Calculated properties

At the LDA level, AgHg3 in P-6m2 shows a formation energy from the elements of 0.02 eV atom⁻¹.
At the r2SCAN level, Li2CuVSe2S2 in Pmm2 shows a formation energy from the elements of -1.00 eV atom⁻¹.
According to r2SCAN+rVV10, ZnPrRbS3 in No. 62 has a formation energy from the elements of -1.72 eV atom⁻¹.
According to r2SCAN, W2Sr3O7 in No. 139 has a formation energy from the elements of -2.64 eV atom⁻¹.
According to r2SCAN, Na2AlTaO5 in Pnma has a formation energy from the elements of -2.84 eV atom⁻¹.
According to r2SCAN, GdFe3O6 in P21/c has a formation energy from the elements of -2.17 eV atom⁻¹.
At the r2SCAN level, Mn2Fe3Ni3 in P-4m2 shows a formation energy from the elements of -0.10 eV atom⁻¹.
According to r2SCAN, HfNbC2 in R-3m has a formation energy from the elements of -0.89 eV atom⁻¹.
According to PBEsol, In2CsSbAs in No. 59 has a formation energy from the elements of -0.29 eV atom⁻¹.
At the r2SCAN level, SrCo2Ga3Al6 in P6/mmm shows a formation energy from the elements of -0.36 eV atom⁻¹.
At the r2SCAN+rVV10 level, C17H50Br in No. 1 shows a formation energy from the elements of -0.20 eV atom⁻¹.
According to HSE06, K3As4OBr2Cl4F7 in No. 1 has a formation energy from the elements of -1.78 eV atom⁻¹.